Relaxed structures from a DFT study of these cases:
- P on Si's site with added H near the interface of SiO2 on Si(001) (model 3)
- P on Si's site near the interface of SiO2 on Si(001) (model 3)

They can include metastable forms and reference structures, such as a clean host or a free molecule. Learned potentials proposed many of the starting structures, and made any amorphous part.

A periodic cell (H6O69PSi132, charge -1), relaxed in r2SCAN:
208
Lattice="10.8886 0 0 0 10.8886 0 0.5359 0.1607 30.0152" pbc="T T T"
O 2.813 8.188 0.171
O 8.319 2.7 0.268
Si 1.661 7.095 0.642
Si 4.412 4.108 0.666
Si 3.933 9.309 0.659
Si 1.295 1.288 0.753
Si 7.25 1.559 0.81
Si 7.461 7.379 0.811
Si 9.149 9.104 0.787
Si 9.434 3.768 0.865
Si 2.826 5.407 1.881
Si 2.832 0.027 2.006
Si 8.331 5.514 2.006
Si 0.099 8.205 2.008
Si 5.578 8.208 1.979
Si 5.682 2.772 2.094
Si 8.302 10.845 2.138
Si 0.038 2.607 2.211
Si 4.223 6.761 3.305
Si 4.229 1.384 3.364
Si 1.491 4.079 3.351
Si 6.989 4.163 3.446
Si 9.72 6.788 3.416
Si 1.461 9.563 3.393
Si 6.842 9.564 3.446
Si 9.628 1.266 3.569
Si 2.858 2.736 4.721
Si 2.857 8.15 4.684
Si 8.282 8.165 4.72
Si 5.535 0.04 4.794
Si 8.294 2.739 4.811
Si 0.168 5.427 4.763
Si 5.56 5.471 4.758
Si 0.146 10.843 4.854
Si 1.506 1.374 6.122
Si 4.21 4.094 6.104
Si 9.69 4.088 6.142
Si 1.51 6.806 6.105
Si 6.934 6.827 6.12
Si 4.193 9.519 6.104
Si 9.629 9.49 6.147
Si 6.913 1.376 6.152
Si 0.145 2.718 7.483
Si 5.559 2.745 7.468
Si 2.862 5.452 7.464
Si 8.299 5.451 7.459
Si 11.012 8.142 7.464
Si 5.571 8.185 7.473
Si 2.845 10.883 7.454
Si 8.291 10.889 7.483
Si 4.2 1.372 8.791
Si 9.652 1.364 8.842
Si 1.51 4.079 8.82
Si 6.947 4.087 8.818
Si 4.215 6.82 8.835
Si 9.69 6.762 8.843
Si 1.476 9.52 8.807
Si 6.893 9.573 8.862
Si 2.875 2.724 10.148
Si 5.603 5.458 10.145
P 8.293 8.149 10.094
Si 5.527 0.062 10.162
Si 8.287 2.73 10.188
Si 11.041 5.405 10.163
Si 2.837 8.184 10.17
Si 11.008 10.865 10.151
Si 1.513 1.347 11.497
Si 6.861 1.41 11.541
Si 4.253 4.088 11.518
Si 9.683 4.078 11.537
Si 1.509 6.758 11.51
Si 6.977 6.828 11.499
Si 9.607 9.474 11.466
Si 4.174 9.601 11.511
Si 11.063 2.698 12.828
Si 10.943 8.063 12.782
Si 5.592 8.243 12.759
Si 8.19 10.825 12.755
Si 2.919 5.441 12.859
Si 8.34 5.469 12.872
Si 2.839 10.93 12.921
Si 5.552 2.782 12.962
Si 9.602 1.284 14.011
Si 1.409 9.434 14.076
Si 1.571 4.046 14.193
Si 4.301 6.887 14.15
Si 6.879 9.526 14.228
Si 6.966 4.176 14.294
Si 9.661 6.791 14.308
Si 4.19 1.416 14.355
Si 10.872 10.738 15.347
Si 2.814 8.169 15.448
Si 8.374 2.665 15.453
Si 11.103 5.383 15.545
Si 5.765 5.761 15.615
Si 8.251 8.192 15.61
Si 5.572 10.904 15.64
Si 3.041 2.975 15.732
O 1.049 0.862 16.084
Si 10.096 3.636 16.721
Si 4.214 4.636 16.832
Si 1.789 6.566 16.835
Si 3.99 9.62 16.841
Si 7.26 1.162 16.874
Si 9.387 9.76 16.868
Si 0.806 2.005 17.203
O 2.322 2.602 17.223
Si 6.904 7.133 17.229
O 3.011 5.621 17.394
O 8.341 10.921 17.403
H 3.079 10.546 17.574
O 5.006 4.029 18.126
H 9.668 4.011 18.082
O 1.066 7.227 18.144
O 6.75 2.014 18.178
O 9.972 9.006 18.212
Si 5.361 8.532 18.35
O 11.184 1.236 18.539
Si 6.305 3.414 18.851
O 7.55 4.463 18.901
O 9.559 6.439 18.927
Si 10.614 7.683 18.907
Si 7.98 6.031 19.107
O 5.97 9.815 19.214
O 4.759 7.515 19.511
Si 10.912 1.232 20.123
O 5.843 3.115 20.36
O 11.052 8.115 20.409
O 9.324 1.171 20.502
O 4.662 0.783 20.744
O 0.664 2.588 20.697
O 7.727 6.324 20.709
Si 5.646 10.392 20.696
O 0.693 10.763 20.723
O 3.258 2.954 21.01
Si 4.563 7.66 21.117
Si 4.723 2.334 21.212
O 7.033 10.877 21.349
O 1.592 4.951 21.419
Si 10.932 9.418 21.358
O 3.042 7.249 21.483
O 4.917 9.195 21.523
Si 8.592 0.228 21.611
Si 1.787 3.331 21.576
O 9.348 9.685 21.61
O 5.523 6.679 21.965
Si 7.02 6.108 22.156
Si 2.336 6.064 22.327
O 6.985 4.549 22.622
O 5.223 2.508 22.747
O 0.779 9.15 22.764
O 8.748 0.913 23.06
O 1.543 2.81 23.084
O 3.478 5.241 23.128
O 1.349 6.692 23.436
O 7.724 6.948 23.355
Si 6.212 3.487 23.584
H 1.99 3.23 23.826
Si 0.667 8.063 23.95
O 10.023 7.743 24.266
O 7.224 2.551 24.425
Si 8.098 1.191 24.505
O 5.344 4.334 24.66
Si 3.93 5.105 24.664
Si 8.584 7.209 24.704
O 7.182 10.799 24.945
O 2.755 4.202 25.334
O 4.068 6.559 25.34
O 1.368 8.632 25.271
O 9.329 1.431 25.526
O 8.73 5.809 25.525
O 7.946 8.355 25.667
O 5.432 8.825 25.754
Si 6.882 9.549 25.946
H 2.84 10.59 25.895
O 0.765 2.685 26.179
Si 4.541 7.647 26.446
Si 2.139 9.427 26.45
Si 2.043 3.561 26.64
Si 10.159 2.227 26.657
O 9.355 3.603 26.99
Si 8.976 5.185 27.003
O 3.231 8.373 27.066
O 3.13 2.609 27.358
O 5.302 4.141 27.435
O 6.936 10.17 27.448
O 1.637 4.774 27.615
O 5.397 6.822 27.557
O 1.076 9.942 27.558
O 10.195 6.018 27.702
O 5.383 1.431 27.761
O 7.608 5.363 27.837
O 10.348 1.178 27.883
Si 4.582 2.808 28.04
Si 6.026 5.434 28.125
Si 6.157 0.216 28.525
Si 0.579 5.517 28.588
Si 11.028 10.764 28.595
O 9.925 9.749 29.221
O 1.375 6.715 29.323
O 5.097 10.174 29.322
H 7.713 7.301 29.391
O 7.213 0.915 29.517
O 4.435 3.104 29.623
O 10.897 4.434 29.63
O 5.775 5.345 29.727
H 2.366 2.413 29.804
O 0.993 0.352 29.873

A periodic cell (H6O69PSi132, net moment 1 μB), relaxed in r2SCAN:
208
Lattice="10.8886 0 0 0 10.8886 0 0.5359 0.1607 30.0152" pbc="T T T"
O 2.814 8.189 0.162
O 8.321 2.702 0.256
Si 4.407 4.108 0.646
Si 1.66 7.097 0.618
Si 3.934 9.311 0.638
Si 1.29 1.286 0.731
Si 7.25 1.56 0.787
Si 9.435 3.771 0.844
Si 7.457 7.377 0.788
Si 9.147 9.102 0.765
Si 2.824 5.409 1.863
Si 2.833 0.03 1.985
Si 8.328 5.515 1.986
Si 0.098 8.205 1.987
Si 5.577 8.208 1.96
Si 5.68 2.771 2.072
Si 8.303 10.847 2.117
Si 0.042 2.614 2.192
Si 4.23 1.385 3.344
Si 1.49 4.084 3.335
Si 4.22 6.762 3.284
Si 6.987 4.16 3.423
Si 9.718 6.789 3.393
Si 1.462 9.566 3.37
Si 6.842 9.565 3.425
Si 9.63 1.27 3.545
Si 2.857 2.737 4.705
Si 0.165 5.432 4.75
Si 5.559 5.468 4.74
Si 2.856 8.152 4.668
Si 8.281 8.166 4.704
Si 5.535 0.04 4.779
Si 8.294 2.739 4.795
Si 0.148 10.847 4.835
Si 1.506 1.376 6.107
Si 6.912 1.379 6.137
Si 4.209 4.094 6.09
Si 9.689 4.089 6.128
Si 1.51 6.809 6.092
Si 6.931 6.825 6.099
Si 4.19 9.521 6.09
Si 9.63 9.493 6.126
Si 2.843 10.886 7.449
Si 0.145 2.719 7.476
Si 5.559 2.744 7.463
Si 2.86 5.453 7.457
Si 8.291 5.451 7.451
Si 5.569 8.179 7.462
Si 11.011 8.15 7.457
Si 8.295 10.89 7.474
Si 4.201 1.37 8.79
Si 9.652 1.366 8.837
Si 1.506 4.083 8.816
Si 6.944 4.087 8.816
Si 4.213 6.819 8.829
Si 9.679 6.773 8.829
Si 1.477 9.524 8.805
Si 6.901 9.563 8.844
P 8.29 8.151 10.109
Si 2.873 2.725 10.157
Si 8.287 2.731 10.192
Si 11.032 5.414 10.167
Si 5.599 5.458 10.152
Si 2.837 8.184 10.174
Si 5.535 10.941 10.165
Si 11.009 10.869 10.158
Si 1.512 1.35 11.509
Si 6.865 1.408 11.544
Si 4.249 4.089 11.53
Si 9.68 4.081 11.543
Si 1.507 6.763 11.515
Si 6.971 6.826 11.512
Si 9.608 9.479 11.477
Si 4.178 9.596 11.519
Si 11.062 2.702 12.848
Si 10.945 8.065 12.803
Si 5.589 8.242 12.785
Si 8.19 10.829 12.778
Si 2.913 5.444 12.877
Si 8.339 5.466 12.894
Si 2.842 10.93 12.936
Si 5.555 2.779 12.976
Si 9.6 1.29 14.033
Si 1.414 9.435 14.095
Si 1.567 4.051 14.215
Si 4.298 6.884 14.172
Si 6.882 9.525 14.248
Si 6.965 4.172 14.315
Si 9.66 6.792 14.328
Si 4.194 1.415 14.371
Si 10.878 10.743 15.369
Si 8.375 2.668 15.483
Si 2.814 8.169 15.473
Si 11.101 5.384 15.573
Si 5.767 5.761 15.638
Si 8.256 8.195 15.633
Si 5.572 10.903 15.662
Si 3.044 2.975 15.752
O 1.058 0.877 16.081
Si 10.101 3.634 16.751
Si 7.26 1.159 16.899
Si 4.216 4.634 16.855
Si 1.788 6.567 16.862
Si 3.989 9.623 16.863
Si 9.396 9.762 16.894
Si 0.814 2.001 17.223
O 2.328 2.602 17.239
Si 6.907 7.134 17.248
O 3.012 5.619 17.409
O 8.344 10.921 17.417
H 3.073 10.553 17.582
O 5.009 4.025 18.142
H 9.674 4.01 18.111
O 6.747 2.012 18.195
O 1.069 7.23 18.165
O 9.977 9.004 18.23
Si 5.363 8.535 18.369
O 11.186 1.211 18.539
Si 6.308 3.413 18.873
O 7.553 4.462 18.901
O 9.562 6.438 18.932
Si 10.616 7.682 18.934
Si 7.985 6.027 19.123
O 5.972 9.821 19.22
O 4.761 7.513 19.517
Si 10.918 1.224 20.129
O 5.85 3.117 20.378
O 11.049 8.113 20.432
O 9.329 1.165 20.501
O 0.673 2.588 20.676
O 7.726 6.322 20.716
Si 5.649 10.395 20.709
O 0.701 10.759 20.734
O 4.666 0.785 20.752
O 3.262 2.958 21.011
Si 4.561 7.659 21.126
Si 4.724 2.335 21.227
O 1.59 4.952 21.412
Si 10.937 9.42 21.381
O 7.039 10.876 21.353
O 3.038 7.25 21.481
O 4.919 9.193 21.527
Si 8.596 0.232 21.619
Si 1.787 3.332 21.57
O 9.355 9.69 21.63
O 5.521 6.675 21.967
Si 7.016 6.105 22.165
Si 2.334 6.062 22.324
O 6.987 4.546 22.628
O 5.221 2.508 22.761
O 0.789 9.151 22.782
O 8.748 0.934 23.059
O 1.533 2.805 23.073
O 3.48 5.238 23.12
O 1.35 6.685 23.437
O 7.719 6.952 23.357
Si 6.212 3.488 23.595
H 1.983 3.219 23.818
Si 0.669 8.053 23.958
O 10.023 7.733 24.263
O 7.222 2.554 24.441
Si 8.096 1.194 24.506
O 5.345 4.343 24.664
Si 3.927 5.106 24.657
Si 8.583 7.206 24.703
O 7.184 10.795 24.932
O 2.753 4.197 25.322
O 4.056 6.561 25.336
O 1.362 8.612 25.289
O 9.325 1.423 25.532
O 8.723 5.803 25.52
O 7.951 8.353 25.668
O 5.435 8.822 25.738
Si 6.883 9.546 25.931
H 2.832 10.587 25.874
O 0.762 2.682 26.171
Si 4.542 7.649 26.435
Si 2.143 9.426 26.446
Si 2.041 3.558 26.626
Si 10.159 2.226 26.653
O 9.356 3.6 26.992
Si 8.972 5.181 26.996
O 3.242 8.382 27.068
O 3.126 2.607 27.349
O 5.298 4.142 27.43
O 6.936 10.168 27.435
O 5.4 6.824 27.547
O 1.638 4.774 27.603
O 1.091 9.948 27.564
O 10.19 6.019 27.695
O 5.383 1.434 27.75
O 7.608 5.359 27.839
O 10.353 1.183 27.887
Si 4.578 2.807 28.026
Si 6.025 5.436 28.112
Si 6.158 0.216 28.504
Si 0.58 5.519 28.567
Si 11.027 10.763 28.586
O 9.92 9.742 29.203
O 1.374 6.719 29.305
O 5.099 10.178 29.31
H 7.708 7.3 29.37
O 7.215 0.911 29.502
O 4.428 3.1 29.614
O 10.907 4.44 29.623
O 5.769 5.349 29.718
H 2.354 2.398 29.766
O 0.97 0.339 29.889

A periodic cell (H6O69PSi132, charge +1), relaxed in r2SCAN:
208
Lattice="10.8886 0 0 0 10.8886 0 0.5359 0.1607 30.0152" pbc="T T T"
O 8.321 2.704 0.245
O 2.814 8.189 0.154
Si 4.402 4.107 0.626
Si 1.658 7.098 0.597
Si 3.933 9.313 0.618
Si 1.285 1.284 0.713
Si 9.143 9.101 0.746
Si 7.25 1.561 0.765
Si 9.436 3.774 0.825
Si 7.452 7.377 0.769
Si 2.819 5.41 1.844
Si 5.575 8.209 1.942
Si 2.833 0.033 1.965
Si 8.325 5.516 1.967
Si 0.096 8.206 1.968
Si 5.678 2.77 2.052
Si 8.302 10.849 2.098
Si 0.044 2.618 2.174
Si 4.229 1.386 3.323
Si 1.489 4.088 3.317
Si 4.216 6.763 3.263
Si 1.463 9.568 3.347
Si 6.984 4.159 3.401
Si 9.717 6.79 3.372
Si 6.84 9.567 3.404
Si 9.63 1.274 3.523
Si 2.854 8.155 4.649
Si 2.857 2.74 4.686
Si 0.163 5.436 4.733
Si 5.554 5.466 4.716
Si 8.281 8.168 4.682
Si 5.535 0.042 4.761
Si 8.293 2.741 4.775
Si 0.151 10.852 4.811
Si 1.507 1.38 6.088
Si 6.911 1.384 6.119
Si 4.207 4.094 6.072
Si 9.687 4.09 6.11
Si 1.51 6.812 6.074
Si 6.929 6.823 6.069
Si 4.186 9.525 6.072
Si 9.632 9.498 6.098
Si 2.86 5.456 7.444
Si 8.279 5.452 7.435
Si 5.568 8.169 7.442
Si 11.012 8.165 7.442
Si 2.842 10.89 7.438
Si 0.145 2.721 7.463
Si 5.559 2.747 7.453
Si 8.306 10.895 7.456
Si 4.206 1.368 8.783
Si 9.655 1.371 8.829
Si 1.501 4.089 8.805
Si 6.942 4.088 8.81
Si 4.212 6.82 8.821
Si 9.659 6.795 8.802
Si 1.48 9.528 8.799
Si 6.921 9.545 8.813
P 8.289 8.157 10.13
Si 2.873 2.729 10.168
Si 8.289 2.734 10.193
Si 11.02 5.431 10.175
Si 5.597 5.459 10.157
Si 2.84 8.187 10.176
Si 5.551 10.927 10.173
Si 11.013 10.876 10.163
Si 1.513 1.354 11.522
Si 6.875 1.407 11.549
Si 4.249 4.094 11.544
Si 1.507 6.773 11.521
Si 6.964 6.823 11.526
Si 9.616 9.49 11.491
Si 4.182 9.59 11.527
Si 9.676 4.083 11.552
Si 10.95 8.07 12.83
Si 5.585 8.24 12.814
Si 8.192 10.835 12.807
Si 11.06 2.707 12.868
Si 2.908 5.448 12.897
Si 8.337 5.464 12.919
Si 5.561 2.778 12.992
Si 2.848 10.93 12.953
Si 9.601 1.297 14.059
Si 1.423 9.438 14.119
Si 1.564 4.054 14.238
Si 4.294 6.881 14.199
Si 6.965 4.17 14.34
Si 9.661 6.794 14.349
Si 6.886 9.524 14.272
Si 4.2 1.414 14.388
Si 10.885 10.748 15.392
Si 8.379 2.672 15.516
Si 2.818 8.172 15.502
Si 11.1 5.386 15.6
Si 5.769 5.762 15.662
Si 8.261 8.197 15.658
Si 5.574 10.905 15.682
Si 3.048 2.975 15.771
O 1.067 0.895 16.078
Si 10.108 3.635 16.783
Si 7.261 1.158 16.925
Si 4.219 4.633 16.88
Si 1.79 6.568 16.89
Si 3.991 9.63 16.886
Si 9.406 9.765 16.921
Si 0.822 1.998 17.244
O 2.337 2.6 17.255
Si 6.911 7.135 17.269
O 3.013 5.616 17.424
O 8.347 10.92 17.43
H 3.068 10.564 17.589
H 9.68 4.01 18.141
O 6.746 2.009 18.214
O 5.012 4.019 18.158
O 1.071 7.232 18.186
O 9.984 9.002 18.249
Si 5.365 8.539 18.388
O 11.189 1.185 18.539
Si 6.31 3.411 18.897
O 7.557 4.459 18.902
O 9.564 6.437 18.939
Si 10.618 7.68 18.961
Si 7.99 6.021 19.141
O 5.977 9.824 19.228
O 4.759 7.511 19.522
Si 10.923 1.216 20.136
O 5.854 3.117 20.398
O 9.334 1.159 20.5
O 11.049 8.111 20.455
O 0.68 2.589 20.653
O 7.727 6.316 20.726
Si 5.653 10.395 20.723
O 0.709 10.756 20.745
O 4.67 0.785 20.759
O 3.264 2.956 21.009
Si 4.558 7.656 21.134
Si 4.722 2.333 21.242
O 1.591 4.952 21.401
Si 10.943 9.422 21.404
O 7.045 10.873 21.36
O 3.034 7.251 21.481
O 4.921 9.19 21.531
Si 8.602 0.235 21.628
Si 1.786 3.332 21.562
O 9.362 9.695 21.649
O 5.517 6.666 21.965
Si 7.011 6.098 22.176
Si 2.331 6.059 22.322
O 6.986 4.539 22.634
O 5.215 2.505 22.776
O 0.799 9.152 22.801
O 8.751 0.952 23.059
O 1.52 2.801 23.06
O 3.479 5.234 23.113
O 1.349 6.678 23.437
O 7.707 6.952 23.363
Si 6.21 3.487 23.605
H 1.97 3.208 23.808
Si 0.668 8.043 23.967
O 10.019 7.724 24.252
Si 8.094 1.194 24.508
O 7.217 2.553 24.454
O 5.344 4.35 24.668
Si 3.923 5.107 24.652
Si 8.581 7.202 24.703
O 7.186 10.789 24.92
O 2.75 4.192 25.312
O 4.045 6.561 25.333
O 1.349 8.587 25.308
O 9.319 1.415 25.54
O 8.718 5.797 25.517
O 7.956 8.349 25.671
O 5.437 8.817 25.725
H 2.82 10.579 25.849
Si 6.885 9.541 25.919
O 0.759 2.677 26.161
Si 4.542 7.65 26.426
Si 2.143 9.421 26.441
Si 2.037 3.554 26.613
Si 10.158 2.224 26.65
O 9.359 3.599 26.996
Si 8.969 5.177 26.991
O 3.251 8.39 27.069
O 3.119 2.604 27.344
O 5.293 4.142 27.425
O 6.935 10.166 27.424
O 5.401 6.825 27.539
O 1.635 4.771 27.591
O 1.103 9.952 27.569
O 5.382 1.435 27.74
O 10.183 6.021 27.693
O 7.607 5.353 27.84
O 10.359 1.188 27.892
Si 4.572 2.806 28.013
Si 6.023 5.436 28.1
Si 6.157 0.216 28.485
Si 0.58 5.521 28.55
Si 11.027 10.761 28.579
O 9.916 9.738 29.189
O 1.374 6.722 29.289
O 5.099 10.181 29.299
H 7.702 7.298 29.353
O 7.215 0.908 29.489
O 4.422 3.095 29.606
O 10.916 4.447 29.619
H 2.344 2.387 29.737
O 5.764 5.351 29.71
O 0.953 0.327 29.901

A periodic cell (H6O69PSi132, charge +1), relaxed in HSE06:
208
Lattice="10.8886 0 0 0 10.8886 0 0.5359 0.1607 30.0152" pbc="T T T"
O 2.824 8.183 0.186
O 8.32 2.707 0.281
Si 4.413 4.116 0.64
Si 1.669 7.092 0.623
Si 3.941 9.307 0.647
Si 1.294 1.275 0.731
Si 7.253 1.56 0.789
Si 7.468 7.377 0.807
Si 9.158 9.105 0.771
Si 9.438 3.772 0.854
Si 2.834 5.413 1.868
Si 2.831 0.02 1.99
Si 8.33 5.512 1.999
Si 0.104 8.201 1.989
Si 5.584 8.206 1.967
Si 5.678 2.768 2.067
Si 8.307 10.848 2.118
Si 0.051 2.612 2.189
Si 4.23 1.382 3.337
Si 1.497 4.084 3.33
Si 4.224 6.762 3.286
Si 6.984 4.154 3.419
Si 9.724 6.787 3.392
Si 1.466 9.559 3.37
Si 6.847 9.566 3.421
Si 9.636 1.271 3.539
Si 2.861 2.735 4.698
Si 0.171 5.43 4.745
Si 5.558 5.461 4.733
Si 2.859 8.149 4.666
Si 8.285 8.165 4.693
Si 5.537 0.04 4.772
Si 8.296 2.737 4.786
Si 0.154 10.848 4.825
Si 1.51 1.377 6.097
Si 6.914 1.38 6.127
Si 4.209 4.089 6.082
Si 9.691 4.086 6.115
Si 1.515 6.807 6.085
Si 6.933 6.821 6.078
Si 4.19 9.522 6.081
Si 9.634 9.494 6.107
Si 8.283 5.448 7.437
Si 5.57 8.165 7.446
Si 11.014 8.16 7.445
Si 2.845 10.886 7.442
Si 0.145 2.717 7.467
Si 5.561 2.743 7.456
Si 2.862 5.451 7.451
Si 8.307 10.891 7.46
Si 4.209 1.364 8.782
Si 9.655 1.368 8.829
Si 1.501 4.086 8.806
Si 6.944 4.084 8.809
Si 4.212 6.817 8.822
Si 9.659 6.792 8.802
Si 1.48 9.524 8.798
Si 6.923 9.54 8.815
P 8.289 8.152 10.122
Si 2.873 2.724 10.161
Si 8.287 2.73 10.189
Si 11.02 5.429 10.172
Si 5.598 5.456 10.151
Si 2.838 8.183 10.171
Si 5.552 10.924 10.17
Si 11.012 10.871 10.156
Si 1.512 1.349 11.51
Si 6.873 1.405 11.545
Si 4.248 4.09 11.53
Si 9.673 4.082 11.54
Si 1.505 6.771 11.516
Si 6.964 6.823 11.514
Si 9.613 9.485 11.479
Si 4.178 9.588 11.517
Si 11.059 2.706 12.848
Si 10.947 8.071 12.819
Si 5.582 8.238 12.797
Si 8.192 10.829 12.793
Si 2.909 5.445 12.882
Si 8.334 5.463 12.902
Si 2.845 10.928 12.94
Si 5.554 2.776 12.98
Si 9.604 1.296 14.036
Si 1.42 9.441 14.106
Si 1.56 4.052 14.213
Si 4.293 6.88 14.181
Si 6.958 4.173 14.319
Si 9.652 6.795 14.33
Si 6.879 9.521 14.254
Si 4.193 1.412 14.373
Si 10.875 10.747 15.376
Si 8.372 2.67 15.479
Si 2.816 8.169 15.482
Si 11.097 5.385 15.565
Si 5.764 5.762 15.646
Si 8.241 8.186 15.64
Si 3.033 2.973 15.749
Si 5.569 10.901 15.662
O 1.045 0.877 16.095
Si 10.097 3.64 16.739
Si 7.257 1.162 16.893
Si 4.209 4.63 16.852
Si 1.782 6.564 16.861
Si 3.993 9.623 16.868
Si 9.386 9.758 16.886
Si 0.805 2.007 17.232
O 2.319 2.605 17.227
Si 6.9 7.13 17.263
O 3.004 5.614 17.39
O 8.339 10.92 17.391
H 3.071 10.558 17.565
O 5.012 4.021 18.123
H 9.655 4.035 18.086
O 6.746 2.022 18.174
O 1.053 7.223 18.151
O 9.974 8.993 18.203
Si 5.358 8.539 18.384
O 11.172 1.241 18.549
Si 6.302 3.413 18.87
O 7.546 4.461 18.893
O 9.553 6.444 18.931
Si 10.609 7.683 18.93
Si 7.985 6.018 19.137
O 5.961 9.827 19.219
O 4.759 7.519 19.523
Si 10.915 1.242 20.145
O 5.833 3.112 20.364
O 11.05 8.135 20.412
O 9.33 1.181 20.517
O 0.672 2.603 20.683
O 7.73 6.306 20.723
Si 5.648 10.398 20.713
O 0.7 10.772 20.727
O 4.665 0.785 20.752
O 3.256 2.953 21.02
Si 4.566 7.663 21.135
Si 4.716 2.332 21.228
O 7.044 10.874 21.339
O 1.597 4.956 21.425
Si 10.938 9.434 21.372
O 3.048 7.247 21.484
O 4.92 9.197 21.526
Si 8.596 0.235 21.623
Si 1.787 3.338 21.582
O 9.357 9.699 21.614
O 5.538 6.69 21.967
Si 7.023 6.104 22.177
Si 2.338 6.069 22.335
O 6.973 4.548 22.637
O 5.225 2.505 22.753
O 0.785 9.159 22.77
O 8.738 0.918 23.068
O 1.529 2.807 23.079
O 3.48 5.251 23.133
O 1.353 6.704 23.436
O 7.738 6.943 23.362
Si 6.204 3.483 23.596
H 1.975 3.215 23.826
Si 0.671 8.07 23.954
O 10.03 7.748 24.269
O 7.217 2.551 24.434
Si 8.092 1.194 24.512
O 5.329 4.322 24.668
Si 3.925 5.104 24.667
Si 8.595 7.214 24.708
O 7.182 10.803 24.953
O 2.743 4.206 25.331
O 4.072 6.551 25.35
O 1.367 8.641 25.275
O 9.322 1.438 25.531
O 8.742 5.82 25.534
O 7.953 8.361 25.663
O 5.441 8.817 25.753
Si 6.884 9.547 25.939
H 2.841 10.602 25.89
O 0.765 2.679 26.184
Si 4.544 7.646 26.442
Si 2.148 9.434 26.443
Si 2.04 3.56 26.631
Si 10.158 2.228 26.652
O 9.364 3.607 26.999
Si 8.98 5.186 27.003
O 3.239 8.381 27.059
O 3.132 2.618 27.354
O 5.316 4.137 27.444
O 6.928 10.167 27.445
O 1.632 4.763 27.618
O 5.393 6.821 27.561
O 1.094 9.945 27.567
O 10.192 6.017 27.718
O 5.378 1.435 27.779
O 7.613 5.369 27.84
O 10.349 1.175 27.879
Si 4.58 2.814 28.033
Si 6.032 5.439 28.114
Si 6.16 0.217 28.513
Si 0.583 5.516 28.578
Si 11.028 10.762 28.579
O 9.931 9.741 29.216
O 1.386 6.706 29.322
O 5.112 10.181 29.337
H 7.723 7.288 29.392
O 7.218 0.91 29.513
O 4.415 3.12 29.619
O 10.912 4.452 29.65
O 5.781 5.35 29.724
H 2.388 2.384 29.784
O 0.965 0.347 29.885
